Calculated properties

Formula, Theory, Remark, Theoretical maximum bandgap in the neighbourhood of the Fermi energy [eV]
double perovskite Ca2FeSbO6, PBEsol, not the ground state; doubtful, 0.555